First-principles data

We ran r2SCAN+rVV10 on monolayer 1T-PtS2 (remark: a thin slab's edges, which may be those of its other face) and found that its valence band maximum relative to the vacuum level is -6.68 eV and its conduction band minimum relative to the vacuum level is -4.60 eV.
We ran rev-vdW-DF2//r2SCAN+rVV10 on the reaction I* + H* → HI(g) (recombinative desorption) at facing atoms of two dimer rows (Ge-I and Sn-H) on otherwise clean germanium (001)-(2×1) surface (A = 2.56 nm² per surface cell) (remark: not checked against measurements) and found that its E_rxn to fully separated products is 1.29 eV.
We ran HSE06 on r2SCAN geometries on a Ga atom (bonded to 4 O; 3.26 Å from the defect) at an O vacancy holding two H (charge 0; as two H on metals; the missing O was bonded to 2 In, 1 Ga and 1 Zn; nearest metals Zn at 1.7 Å, Ga at 2.0 Å, In at 2.8 Å, In at 2.8 Å and In at 3.2 Å) in amorphous In-Ga-Zn oxide (In:Ga:Zn = 3:2:1) (remark: such values missed their lab check; a learned potential made the glass; includes a lasting rearrangement of the glass) and found that its gallium-71 quadrupolar coupling C_Q is -20.1 MHz.
We ran hybrid DFT (HSE06) on the N_O–P_Si pair in zirconium silicate in I4₁/amd, no. 141 (charge-state-specific ground-state geometry) (remark: the supercell may bias an open shell's anisotropy; not checked against measurements) and found that its ΔE^f (q = +1, E_F = E_v, hydrostatic, ΔV/V_0 = -1.5%) is 12 meV, its ΔE^f (q = +1, E_F = E_v, hydrostatic, ΔV/V_0 = +1.5%) is -12 meV, its formation enthalpy change of the defect in charge state +1 with -2% equibiaxial strain in the (001) plane, Fermi energy at the valence-band edge is 76 meV, its formation enthalpy change of the defect in charge state +1 with +2% equibiaxial strain in the (001) plane, Fermi energy at the valence-band edge is -72 meV, its formation energy at -1% strain under [100] uniaxial stress relative to the unstrained crystal, charge state +1, energetically most favourable orientation, Fermi level at the valence band maximum is 4 meV and its formation energy at +1% strain under [100] uniaxial stress relative to the unstrained crystal, charge state +1, energetically most favourable orientation, Fermi level at the valence band maximum is -32 meV.
When the bound Cl–vacancy pair, with the vacancy on the Hf site, in hafnium nitride in Fm3̄m, no. 225 (Cl coordinated by 6 N and 4 Hf) is calculated with PBEsol on rescaled r2SCAN geometries (remark: not checked against measurements; the small cell strains the interstitial, raising its energy), the binding energy E_b between the vacancy and the Cl interstitial (zero-point vibrations omitted, positive if binding is favourable) is 4.06 eV and the Cl–vacancy binding energy (relative to interstitial Cl, positive for attraction, with r2SCAN ZPE correction) is 4.07 eV.
When the band of the symmetric Si-O stretch of O bonded to C and Si (mixed with the skeletal bend at Si bonded to C and three O; the higher in wavenumber of 2 such; one mode per cell) at the reacting site after the step O-H* + SiPh(OMe)3 → O-SiPh(OMe)2* + MeOH on hydroxylated α-Al2O3(0001), with 15.3 bridging OH per nm² (1.4 nm² cell) is calculated with r2SCAN+rVV10 (remark: not checked against measurements; the product may have lower forms), the infrared intensity I_⊥ (per cell, field perpendicular to the surface plane) is 5.6 km/mol.
When NH₃* + I* → NH₂* + HI* on Mo(321) (6.3 I/nm² precoverage) (in-plane cell area 1.11 nm²) is calculated with optB88-vdW//rev-vdW-DF2 (remark: the same calculation in rev-vdW-DF2 missed its lab check on clean surfaces' barriers), the energy barrier measured from the isolated adsorbed reactants is 2.05 eV and the change in transition-state energy from the clean surface, with both energies relative to the gas is 1.62 eV.
We ran PBEsol ΔSCF on r2SCAN+rVV10 geometries on a C atom (in C8H13Pt; bonded to H, 2 C and Pt; one of 2 alike) of the adsorbed product of the step Pt(MeCp)Me3 → Pt(MeCp)Me2* + Me* on clean Ir(111) (surface concentration Γ = 0.98 nm⁻²) (remark: not checked against measurements; the product may have lower forms) and found that its core-level C 1s binding-energy shift (relative to C bonded to H, 2 C and Pt in gaseous Pt(MeCp)Me3, C-C 1.43 Å, C-Pt 2.33 Å, after adding the adsorbate-free surface's work function) is -0.32 eV.
We ran hybrid DFT (HSE06) on the point defect Cᵢ in monoclinic zirconia in P2₁/c, no. 14 (μ_tot(q = +2) = 0 μB, μ_tot(q = +1) = 1 μB) (remark: one charge is never the lowest (negative U)) and found that its mass-weighted structural difference ΔQ = (Σ m_i ΔR_i²)^½ between charge states +2 and +1 is 2.24 amu^½ Å and its max. atomic displacement, +2/+1 is 0.17 Å.
We ran binary-encounter-Bethe (BEB) theory on G0W0 levels//ωB97X-D3(BJ) on gaseous In(SH)3 (name: tris(sulfanyl)indium) (remark: not checked against measurements) and found that its electron-impact total ionization cross section (TICS) at 70 eV is 16.6 Å², its electron-impact total ionization cross section (TICS) at 100 eV is 15.7 Å², its electron-impact total ionization cross section (TICS) at 200 eV is 12.1 Å², its electron-impact total ionization cross section (TICS) at 500 eV is 7.00 Å² and its electron-impact total ionization cross section (TICS) at 1000 eV is 4.24 Å².
When the gas-phase dissociative electron attachment e⁻ + Sn(hmds)(OH) → Sn(OH) + hmds⁻ (hmds: bis(trimethylsilyl)amido) is calculated with r2SCAN-D4//ωB97X-D3(BJ) (remark: not checked against measurements), the thermodynamic energy threshold E_thr at 0 K is 0.88 eV.
When SiH₂I₂(ads) → SiH₂I(ads) + I(ads) on Si-terminated NbSi₂(101̄2), CH₃-precovered at 7.8 nm⁻² (in-plane cell area 1.53 nm²) is calculated with r2SCAN+rVV10//rev-vdW-DF2 (remark: the same calculation in rev-vdW-DF2 missed its lab check on clean surfaces' barriers; the saddle has no imaginary mode on a rigid slab; the surface itself rearranges; the layer rearranges into a higher form than its reference, and a lower one may exist; may include a further rebuilding of the surface; an earlier saddle may be higher; it binds differently on the clean surface), the change in transition-state energy from the clean surface, with both energies relative to the gas is 2.10 eV.
When the band of the bend of CH bonded to two C and Hf (mixed with the Si-O stretch of OH bonded to Si; the 4th highest in wavenumber of 5 such; 5 modes per cell) at the reacting site after the step O-Hf(C5H5)2Cl* + H2O → O-Hf(C5H5)2(OH)* + HCl (earlier: HfCp2Cl2 binds at O-H and loses Cl as HCl) on low-cristobalite SiO₂(101) (single-silanol coverage: 4.9 nm⁻²) (in-plane cell area of 1.6 nm²) is calculated with rev-vdW-DF2 (remark: not checked against measurements; the product may have lower forms), the infrared intensity I_⊥ (per cell, field perpendicular to the surface plane) is 32 km/mol.
We ran DFT (PBEsol) on Pca2₁ Hf₀.₅Zr₀.₅O₂ with 12.5% Sc on cation sites, compensated by vacancies on 3.12% of O sites ((001) film, +2% biaxial strain, Hf₁₄Zr₁₄Sc₄O₆₂ SQS cell, homogeneous polarization switching via the tetragonal phase) (remark: the same calculation in r2SCAN+rVV10 missed its lab check; the tetragonal structure is distorted; real films switch at far lower fields) and found that its intrinsic coercive field from the maximum slope of the switching path, forward is 6.4 MV/cm and its E_c (intrinsic, max. path slope, backward) is 5.6 MV/cm.
When Al(CH3CH(CH2)CH3)Cl adsorbed on Al/Cu-terminated θ-CuAl2(101) is calculated with r2SCAN+rVV10//rev-vdW-DF2 (remark: the same calculation in rev-vdW-DF2 missed its lab check), the formation energy w.r.t. Al(s) + CH₄(g) + HCl(g) + H₂(g) is 0.62 eV.
When the Si_Hf–Hᵢ pair in polar orthorhombic hafnium oxide in Pca2₁, no. 29 (charge 0, spin 1/2, about C1 symmetry, nucleus: Hf with 7 O at 2.09 to 2.28 Å, 3.29 Å from the atom with the most spin) is calculated with DD-PBE0 on HSE06 geometries (remark: this charge is never the stable one; the electron may be partly the host's own), the net unpaired spin inside the atomic Voronoi polyhedron is 0.004 electrons.